Crystal & Case & Functional & Remark & 0 K thermochemical limit for the reaction [eV] \\
\hline
reaction BBr$_2$(SH)(g) + e⁻ → BBr(SH)(g) + Br⁻(g) & - & CCSD(T)//ωB97X-D3(BJ) & not checked against measurements & 0.92 \\
dissociative ionization of gas-phase GeI$_4$ by electron impact to give GeI$_3$⁺ + I + 2e⁻ & - & ωB97M-V//ωB97X-D3(BJ) & not checked against measurements & 9.85 \\
gas-phase dissociative attachment (e + Al(SiH$_3$)$_2$ → SiH$_3$ + Al(SiH$_3$)⁻) & - & B2GP-PLYP-D3(BJ)//ωB97X-D3(BJ) & not checked against measurements & 1.06 \\
gas-phase ion-pair formation e⁻ + SnMe3(OPh) → SnMe3⁺ + OPh⁻ + e⁻ & - & B2GP-PLYP-D3(BJ)//ωB97X-D3(BJ) & not checked against measurements & 7.06 \\
gas-phase dissociative electron attachment e⁻ + RuMeCl → RuMe⁻ + Cl & - & CCSD(T)//ωB97X-D3(BJ) & not checked against measurements; a ground state's spin is unsure & 2.91 \\
gas-phase ion-pair dissociation e⁻ + WF$_2$(OH) → WF(OH)⁺ + F⁻ + e⁻ & - & PBE0-D3(BJ)//ωB97X-D3(BJ) & not checked against measurements; a ground state's spin is unsure & 9.73 \\
formation of the Rh(PF$_3$)⁺/PF$_3$⁻ ion pair in electron collisions with free Rh(PF$_3$)$_2$ molecules & - & r2SCAN-D4//ωB97X-D3(BJ) & not checked against measurements & 9.75 \\
gas-phase dissociative electron attachment e⁻ + nHexNH2 → CH3CH2CH2CH2CH2CHNH2⁻ + H & parent molecule: hexylamine & CCSD(T)//ωB97X-D3(BJ) & not checked against measurements & 4.13 \\